{"formula": "Br6CsPbV", "sg": "C2", "xc": "DFT-HSE06", "calculated band gap [eV]": 2.19}
{"formula": "AlK6Na3Sb4", "sg": "P63/mmc", "case": "antimony-121 Mössbauer spectra", "xc": "r²SCAN+rVV10", "mean isomer shift against InSb [mm/s]": 1.07}
{"formula": "K2O12PdTe3", "sg": "R-3m", "xc": "DFT-r2SCAN", "mean Bader charge (K) [e]": 0.92, "mean Bader charge (Pd) [e]": 1.62, "mean Bader charge (Te) [e]": 3.47, "mean Bader charge (O) [e]": -1.15}
{"formula": "BaZnSb2", "sg": "I4/mmm", "xc": "r²SCAN+rVV10", "reflectance (450 nm) [%]": 44, "reflectance (550 nm) [%]": 31, "reflectance (633 nm) [%]": 27, "reflectance (650 nm) [%]": 27}
{"formula": "Cl5Cs2IrO", "sg": "Cmcm", "xc": "r²SCAN+rVV10", "electrons per atom (filled shells, Cl 3p)": 5.5, "band centre from the valence band top (filled shells, Cl 3p) [eV]": -2.04}
{"formula": "O4Se4TiY4", "sg": "C2/m", "xc": "DFT-r2SCAN", "bulk over shear modulus": 1.86, "longitudinal sound speed [km/s]": 5.15, "transverse sound speed [km/s]": 2.88, "mean sound speed [km/s]": 3.21, "Debye temperature [K]": 357, "minimum lattice thermal conductivity [W/(m K)]": 0.85}
{"formula": "Hf6ZnGa2", "sg": "P-62m", "xc": "DFT-r2SCAN", "colour CIELAB (L*)": 80, "colour CIELAB (a*)": -4, "colour CIELAB (b*)": 7, "colour CIELAB (C*)": 8}
{"formula": "C12H12I3N2Sb", "sg": "P-1", "xc": "r²SCAN+rVV10", "elastic constant (C11) [GPa]": 33.6, "elastic constant (C12) [GPa]": 20.7, "elastic constant (C13) [GPa]": 4.7, "elastic constant (C22) [GPa]": 35.0, "elastic constant (C23) [GPa]": 3.3, "elastic constant (C33) [GPa]": 13.3}
{"formula": "LaWO4F", "sg": "C2/m", "xc": "DFT-r2SCAN", "elastic constant (C44) [GPa]": 9.3, "elastic constant (C55) [GPa]": 22.6, "elastic constant (C66) [GPa]": 5.0, "elastic constant (C15) [GPa]": 13.3, "elastic constant (C25) [GPa]": -2.2, "elastic constant (C35) [GPa]": 1.4}
{"formula": "Sr3ZnSb2O9", "sg": "P-3m1", "xc": "r²SCAN shifted to the HSE06 gap", "refractive index at 589 nm (across c)": 1.97, "refractive index at 589 nm (along c)": 1.99}
{"formula": "Ga3Ni4V", "sg": "P4/mmm", "xc": "DFT-r2SCAN", "electrons per atom (filled shells, Ga 4p)": 2.5, "band centre from the Fermi level (filled shells, Ga 4p) [eV]": -4.77}
{"formula": "B2OsTb", "sg": "Pnma", "case": "osmium-189 Mössbauer spectra", "xc": "DFT-r2SCAN", "isomer shift against a source of ¹⁸⁹Ir (Os) [mm/s]": -0.03}